With LDA, we obtain for a (001) thin film of ScTiSi (around 7 Å in thickness, indices relative to the ordered structure's axes, outermost Sc exchanged for Y) a computed band-gap energy of 0.00 eV.
With HSE06, we obtain for CoNi3 [R-3m] (remark: doubtful: the cell isn't fully relaxed) a computed band-gap energy of 0.00 eV.
Calculations on the (001) surface of Mg3MoN3 [Cmcm] (4.4 Å film) with HSE06 yield a computed band-gap energy of 0.56 eV.
With HSE06, we obtain for Cs2Zn3Cd5P2As4 [Fmm2, orthorhombic] a computed band-gap energy of 0.86 eV.
Calculations on the (001) surface of Ti4Nb3 [I4/mmm] (11.1 Å film) with r2SCAN+D3(BJ) yield a computed band-gap energy of 0.00 eV.
With WC, we obtain for NaGeSb [P63mc, hexagonal] a computed band-gap energy of 0.00 eV.
Calculations on Ti2In2N [R-3m, rhombohedral] with HSE06 yield a computed band-gap energy of 0.00 eV.
Calculations on the (101) TaV4Mo5 surface [P4/mmm, tetragonal] (9.0 Å slab) with HSE06 yield a computed band-gap energy of 0.00 eV.
Calculations on the (110) surface of Cs4TlCl5 [I4] (22.7 Å film) with HSE06 yield a computed band-gap energy of 4.97 eV.
Calculations on the (110) Na4GaI5 surface [C2/m, monoclinic] (8.6 Å slab) with HISS yield a computed band-gap energy of 4.09 eV.
With HSE06+D3(BJ), we obtain for a 2D form of Zr3TaS8 [R-3m, rhombohedral] (3-layer-thick film) a computed band-gap energy of 0.00 eV.
With HISS, we obtain for the (101) MnFe2F8 surface [I-42m, tetragonal] (13.0 Å slab) (remark: not the ground state) a computed band-gap energy of 3.52 eV.
With HSE03, we obtain for the (100) surface of TaCo2Al5 [I4/mmm] (3.9 Å film) a computed band-gap energy of 0.00 eV.
Calculations on ordered Ga0.5Al0.5N [Pna21, orthorhombic] with HSE06 yield a computed band-gap energy of 4.41 eV.
With AM05, we obtain for CsKOs2F12 [R-3m, rhombohedral] a computed band-gap energy of 1.15 eV.
Calculations on the (100) Ti2Ni2Sn surface [P42/mnm, tetragonal] (6.7 Å slab) with r2SCAN yield a computed band-gap energy of 0.00 eV.